First-principles data

When Hf<sub>4</sub>ZnN<sub>2</sub> (hafnium zinc nitride) [P6<sub>3</sub>/mmc, No. 194] is calculated with r2SCAN, the shear modulus is 97 GPa and the Young's modulus is 245 GPa.

When Zr2CTe [P63/mmc] is calculated with r2SCAN, the volume is 18.2 Å³ per atom.

We ran HSE06 on CsClF<sub>2</sub> [R-3m, No. 166] and found that its calculated least direct gap is 5.53 eV.

When VCrIr2 [P4/mmm] is calculated with r2SCAN, the formation energy is -0.41 eV per atom.

We ran r2SCAN on ErAl2Si2 [P-3m1] and found that its shear modulus is 47 GPa and its Young's modulus is 120 GPa.

When La<sub>4</sub>AgTe<sub>3</sub> (lanthanum silver telluride) [P2/c, No. 13] is calculated with r2SCAN+rVV10, the bulk modulus is 57 GPa.

We ran r2SCAN on the (0001) surface of U2GaAl3 [R-3m] and found that its surface energy is 1.38 J/m².

We ran r2SCAN on Ta<sub>7</sub>Nb<sub>8</sub>TlC<sub>16</sub> (tantalum niobium thallium carbide) [P-1, No. 2] and found that its bulk modulus is 301 GPa.

We ran the study of adsorption in HSE06 (starting from r2SCAN's structures) on a (110)-oriented surface of Ti-Ta-Nb compound TiTa<sub>4</sub>Nb<sub>4</sub> [I4/mmm, No. 139] and found that its adsorption energy of H by HSE06 is -1.093 eV.

When the V-Cu compound VCu<sub>2</sub> [P4/nmm, No. 129] is calculated with r2SCAN, from the Fermi surface, the mean plasma frequency is 5.45 eV.

When Ti-site Cr in Ti<sub>9</sub>SnO<sub>20</sub> (titanium tin oxide) [C2/m, No. 12] is calculated with the study of a defect (r2SCAN, against HSE06's band edges), the defect's formation energy in mid-gap, under the growth that favours it is 0.00 eV.

When the (110) surface of Heusler Ni2ZrIn [Fm-3m] is calculated with the study of adsorption in HSE06+D4 (starting from r2SCAN's structures), the adsorption energy of H by HSE06+D4 is -1.08 eV, the adsorption energy of CO by HSE06+D4 is -2.56 eV and the adsorption energy of H less that of CO by HSE06+D4 is 1.47 eV.

We ran r2SCAN on a chalcopyrite ZnGeP<sub>2</sub>(100) slab and found that its surface energy is 0.98 J/m².

We ran r2SCAN on a (10-13)-oriented surface of LuAuGe (lutetium gold germanide) [P6<sub>3</sub>mc, No. 186] and found that its surface energy is 1.27 J/m².

When the (110) surface of IrGa3 [P42/n] is calculated with r2SCAN (remark: perhaps lowered by a distortion), the surface energy is 0.95 J/m².

We ran DD-r2SCANH with spin-orbit coupling on Ag<sub>2</sub>TeO<sub>4</sub> [C2/c, No. 15] and found that its calculated band gap is 1.68 eV.

When Ba<sub>6</sub>Al<sub>2</sub>O<sub>8</sub>(O<sub>2</sub>) [I4/m, No. 87] is calculated with DD-r2SCANH with spin-orbit coupling, the excess of the least direct gap over the band gap by DD-r2SCANH is 0.22 eV.

When CaY<sub>2</sub>BeO<sub>5</sub> (calcium yttrium beryllium oxide) [Pna2<sub>1</sub>, No. 33] is calculated with an estimate of Ce³⁺'s light (r2SCAN+U ΔSCF and a learned potential's force constants, scaled to measurement), the estimated energy of Ce³⁺'s 5d-4f emission is 2.48 eV.

When RhAs (rhodium arsenide) [Pnma, No. 62] is calculated with PBEsol, the formation energy is -0.51 eV per atom.

We ran r2SCAN+U on Ba<sub>2</sub>VO<sub>4</sub> (barium vanadium oxide) [I4/mmm, No. 139] and found that its net magnetic moment is 0.00 μB per atom.

We ran r2SCAN on the Mn-Ni compound Mn<sub>24</sub>Ni<sub>5</sub> [C2, No. 5] and found that its calculated band gap is 0.00 eV.

We ran r2SCAN+rVV10 on SrBe<sub>3</sub>O<sub>4</sub> (strontium beryllium oxide) [P-62c, No. 190] and found that its density is 3.67 g/cm³, its energy above competing phases is -6 meV/atom and its cohesive energy is 6.14 eV/atom.

We ran r2SCAN on Mn<sub>4</sub>Cu<sub>2</sub>Ga<sub>2</sub>N (manganese copper gallium nitride) [P4/mmm, No. 123] and found that its bulk modulus is 101 GPa.

We ran r2SCAN+D4 on Bi<sub>4</sub>As<sub>2</sub>Se<sub>3</sub> [P-3m1, No. 164] and found that its calculated band gap is 0.00 eV.